First-principles data

compound, system, method, remark, mean tilt of the tails from the surface normal [degrees]
clean (001) surface of monoclinic HfO₂, "ordered monolayer of the phosphonic acid C6H7O3P (R-PO(OH)2 → RPO3H* + H*, R = phenyl, H* on a surface anion), packing density 3.79 molecules/nm², 2 per supercell", rev-vdW-DF2, this kind of calculation missed its lab check; such tilts were far too large; includes a rearrangement of the surface, 38.5
clean Mo(110) single-crystal surface, "ordered monolayer of the sulfonic acid C4H10O3S (R-SO3H → RSO3* + ½ H2, R = butyl), packing density 4.09 molecules/nm², 2 per supercell", rev-vdW-DF2, this kind of calculation missed its lab check; such tilts were far too large, 42.5
clean Cu(111) single-crystal surface, "ordered monolayer of the phosphonic acid C18H39O3P (R-PO(OH)2 → RPO3* + H2, R = octadecyl), packing density 5.21 molecules/nm², 2 per supercell", rev-vdW-DF2, this kind of calculation missed its lab check; such tilts were far too large; includes a rearrangement of the surface, 25.5
hydroxyl-covered (0001) plane of α-phase Al₂O₃ with 15.3 × 10¹⁴ bridging OH groups per cm², "ordered monolayer of the aminosilane C10H17NSi (O-H* + R-SiMe2(NMe2) → O-SiMe2R* + HNMe2, R = phenyl), packing density 2.04 molecules/nm², 2 per supercell", rev-vdW-DF2, this kind of calculation missed its lab check; such tilts were far too large, 51.5